The recoil ejection of CuS from the surface of pristine Cu(111) after an uptake of 1.5 S atoms nm⁻² (CuS incl. shared ligands, outward surface-normal recoil of 9.019 eV (one trajectory), 9 Cu-Cu and 2 S-Cu surface bonds, Cu 1.60 Å below the top atom, 0.66 nm² cell, 0 K) was studied in r²SCAN molecular dynamics, where its kinetic energy of the CuS along the normal (at 118.97 fs) equals 1.94 eV, its kinetic energy of the CuS along the normal (at 146.37 fs) equals 1.55 eV and its kinetic energy of the CuS along the normal (at 176.28 fs) equals 1.29 eV.